## InGaZnO4 in the amorphous phase, O atom (bonded to 2 In and 2 Zn at 1.87 to 2.26 Å), non-defective cell, melt-quench realization 8
r2SCAN with semicore states results
remark: such values missed their lab check; a learned potential made the glass
¹⁷O quadrupole coupling C_Q (eQV_zz/h): -1.11 MHz